First-principles data

cubic diamond (carbon), substitutional Mn, with the pure elements as reservoirs by rev-vdW-DF2 with HSE06 band edges (remark: not converged with the cell's size; not checked against measurements) → defect formation energy E^f for a mid-gap Fermi level 7.00 eV, stable charge state q at midgap EF 0.00 e